DFT results

At the r²SCAN level, Zn$_3$Pt$_2$Sr (P6/mmm, hexagonal) shows a unscreened plasma energy of free electrons of 4.88 eV, a least unscreened plasma energy over polarisations of 3.91 eV, a lowest plasmon of 11.70 eV, a plasmonic quality −ε1/ε2 at 633 nm of 1.1, a sunlight absorbed by an opaque piece of 32 % and a daylight through a 10 nm film of 44 %.
According to r²SCAN, ZnRhNi$_3$ (P2$_1$/m, monoclinic) has a nearest neighbours (Ni–Zn) of 2.47 Å and a nearest neighbours (Ni–Rh) of 2.50 Å.
According to r2SCAN+U, Sr4CuFe3O12 (Im-3m) (remark: metallic, and in good metals electrons carry most of the heat) has a bulk over shear modulus of 1.66, a longitudinal sound speed of 6.86 km/s, a transverse sound speed of 3.97 km/s, a mean sound speed of 4.40 km/s, a Debye temperature of 584 K and a minimum lattice thermal conductivity of 1.6 W/(m K).
According to r²SCAN, TaAc$_2$NaS$_6$ (R$\bar{3}$, rhombohedral) has a r2SCAN gap without the coupling of 1.36 eV.
According to r²SCAN, AlZr$_3$ (Pmmn, orthorhombic) has a colour CIELAB (L*) of 80, a colour CIELAB (a*) of 1, a colour CIELAB (b*) of 1 and a colour CIELAB (C*) of 1.
At the r2SCAN+SOC level, Cs2CeCl4F2 (C2/m) shows a valence spin splitting of 0.00 meV, a valence spin splitting coefficient α of 0.00 eV Å, a conduction spin splitting of 0.00 meV and a conduction spin splitting coefficient α of 0.00 eV Å.
According to r²SCAN, Co$_6$HfSi$_6$ (P6/mmm, hexagonal) has a volume of 12 Å³ per atom.
At the r²SCAN level, PdTa$_3$N (Cmcm, orthorhombic) shows a volume of 15 Å³ per atom.